{"formula": "VFeO3", "sg": "R3", "xc": "WC", "remark": "doubtful: it includes the strain energy of another functional's geometry", "ΔE_f [eV/atom]": -2.05}
{"formula": "Co2IrAl3", "sg": "P4/mmm", "xc": "GGA-PBEsol", "ΔE_f [eV/atom]": -0.72}